Computed values

Formula, Case, Theory, Remark, Result
"amorphous mixed oxide of indium, gallium and zinc in the atomic proportions 3:2:1", "O atom (bonded to 1 In, 1 Ga and 1 Zn at 1.79 to 2.06 Å), quenched sample no. 7, free of defects", r2SCAN with semicore states, such values missed their lab check; a learned potential made the glass, ¹⁷O C_Q 5.00 MHz
a-InGaO (In:Ga = 1:2), "O atom (bonded to 1 In and 2 Ga; to 2 In and 1 Ga without the defect; 2.67 Å from the defect) at interstitial H (charge -1; as H on metal; nearest metals Ga at 1.8 Å, In at 2.1 Å, In at 2.4 Å, In at 3.3 Å and Ga at 3.5 Å)", r2SCAN, such values missed their lab check; a learned potential made the glass; usually not the lowest form at this charge; includes a lasting rearrangement of the glass, ¹⁷O C_Q 5.79 MHz; quadrupolar asymmetry 0.21
amorphous In-Ga-Zn oxide (In:Ga:Zn = 10:1:1), "O atom (bonded to 4 In; 3.04 Å from the defect) at an O vacancy (charge 0; the missing O was bonded to 2 In and 1 Ga; nearest metals Ga at 1.5 Å, In at 1.6 Å, In at 2.3 Å, In at 3.2 Å and In at 3.5 Å)", HSE06 on r2SCAN geometries, such values missed their lab check; a learned potential made the glass, ¹⁷O C_Q -1.72 MHz
"amorphous mixed oxide of indium, gallium and zinc in the atomic proportions 1:4:1", "O atom (bonded to 2 In, 1 Ga and 1 Zn; 3.59 Å from the defect) at interstitial H (charge -1; as H on metal; nearest metals Ga at 1.6 Å, Zn at 2.4 Å, Ga at 2.8 Å, Zn at 2.9 Å and Ga at 3.0 Å)", LAK on r2SCAN geometries, such values missed their lab check; a learned potential made the glass; usually not the lowest form at this charge, ¹⁷O C_Q 1.94 MHz
a-GaZnO (Ga:Zn = 5:1), "O atom (bonded to 3 Ga; 2.09 Å from the defect) at an O vacancy holding two H (charge 0; as two H on metals; the missing O was bonded to 3 Ga; nearest metals Ga at 1.7 Å, Ga at 1.9 Å, Ga at 2.0 Å, Ga at 3.2 Å and Zn at 3.2 Å)", HSE06 on r2SCAN geometries, such values missed their lab check; a learned potential made the glass; includes a lasting rearrangement of the glass, ¹⁷O C_Q 3.37 MHz
a-GaZnO (Ga:Zn = 1:5), "O atom (bonded to 5 Zn; 3.65 Å from the defect) at interstitial H (charge +1; as a hydroxyl; nearest metals Ga at 2.5 Å, Zn at 2.6 Å, Zn at 2.9 Å, Zn at 2.9 Å and Zn at 3.0 Å)", r2SCAN, such values missed their lab check; a learned potential made the glass, ¹⁷O C_Q 2.29 MHz; quadrupolar asymmetry 0.38
amorphous In-Ga-Zn oxide (In:Ga:Zn = 2:1:2), "O atom (bonded to 1 Ga and 2 Zn; to 2 Ga and 2 Zn without the defect; 3.56 Å from the defect) at an O vacancy (charge +2; the missing O was bonded to 1 In, 1 Ga and 1 Zn; nearest metals Zn at 2.7 Å, Zn at 2.7 Å, Ga at 2.8 Å, In at 3.1 Å and Ga at 3.6 Å)", r2SCAN, such values missed their lab check; a learned potential made the glass; includes a lasting rearrangement of the glass, ¹⁷O C_Q 4.10 MHz; quadrupolar asymmetry 0.18
a-InZnO (In:Zn = 2:1), "O atom (bonded to 3 In; to 3 In and 1 Zn without the defect; 3.72 Å from the defect) at an O vacancy (charge +2; the missing O was bonded to 3 In; nearest metals In at 2.3 Å, In at 2.3 Å, In at 2.4 Å, Zn at 3.1 Å and In at 3.6 Å)", LAK on r2SCAN geometries, such values missed their lab check; a learned potential made the glass, ¹⁷O C_Q 4.84 MHz
a-InGaO (In:Ga = 1:1), "O atom (bonded to 3 Ga; 3.91 Å from the defect) at an O vacancy holding one H (charge +1; as H on metal; the missing O was bonded to 2 In and 2 Ga; nearest metals Ga at 2.1 Å, In at 2.2 Å, Ga at 2.4 Å, In at 2.9 Å and In at 3.4 Å)", HSE06 on r2SCAN geometries, such values missed their lab check; a learned potential made the glass; the structure isn't a minimum in HSE06, ¹⁷O C_Q 4.96 MHz
a-InZnO (In:Zn = 5:1), "O atom (bonded to 1 In and 3 Zn; 3.27 Å from the defect) at an O vacancy (charge 0; the missing O was bonded to 3 In and 1 Zn; nearest metals In at 2.0 Å, In at 2.2 Å, In at 2.5 Å, Zn at 3.3 Å and In at 3.5 Å)", LAK on r2SCAN geometries, such values missed their lab check; a learned potential made the glass; it may ionize in a larger cell, ¹⁷O C_Q 2.64 MHz
"amorphous mixed oxide of indium, gallium and zinc in the atomic proportions 1:1:4", "O atom (bonded to 1 In and 3 Zn; 2.84 Å from the defect) at an O vacancy holding one H (charge +1; as H on metal; the missing O was bonded to 1 Ga and 2 Zn; nearest metals Ga at 1.8 Å, Zn at 2.1 Å, Zn at 2.8 Å, Zn at 3.2 Å and Zn at 3.3 Å)", LAK on r2SCAN geometries, such values missed their lab check; a learned potential made the glass, ¹⁷O C_Q -1.85 MHz
"amorphous mixed oxide of indium, gallium and zinc in the atomic proportions 3:1:2", "O atom (bonded to 2 In, 1 Ga and 1 Zn; 3.22 Å from the defect) at an O vacancy (charge 0; the missing O was bonded to 3 In; nearest metals In at 1.9 Å, In at 1.9 Å, In at 2.3 Å, Zn at 3.5 Å and Zn at 3.5 Å)", HSE06 on r2SCAN geometries, "such values missed their lab check; a learned potential made the glass; the sign means little, as η is near 1", ¹⁷O C_Q 1.99 MHz